Calculated properties

a mean-field microkinetic model on rev-vdW-DF2 (worse than guessing on published processes) run on Rh thermal ALD on Rh(111) from the precursor [Rh(acac)(CO)₂] with consecutive O₂ and NH₃ pulses, doses: 10 Pa for 2 s then 100 Pa for 10 s then 100 Pa for 10 s, with 5 s purges, acac: acetylacetonate (remark: this model missed its lab check; depends on steps whose barriers are unknown; the model has no sink for the precursor's carbon, so any that stays limits growth; unlimited, CVD-like growth from an endless supply of gas, with solid C favoured) finished: net Rh atom uptake per ALD cycle at 300 °C = 6.6 atoms/nm², net Rh atom uptake per ALD cycle at 400 °C = 52 atoms/nm²